DFT results

TaSnPt2Te8 in P2/m by PET-OMat-S (machine-learned potential) (remark: doubtful: it includes the strain energy of another functional's geometry) -> formation energy from the elements -0.3 eV atom⁻¹
orthorhombic SiS2 in Ibam by r²SCAN+D3(BJ) (remark: doubtful: it includes the strain energy of another functional's geometry) -> formation energy from the elements -0.8 eV atom⁻¹; vs observed: formation enthalpy -250.6 kJ/mol (298 K)
LiCuIBr in P3m1 by GGA-PBEsol -> formation energy from the elements -0.9 eV atom⁻¹
KBaTiNbO6 in F-43m by DFT-LDA (remark: doubtful: it includes the strain energy of another functional's geometry) -> formation energy from the elements -3.2 eV atom⁻¹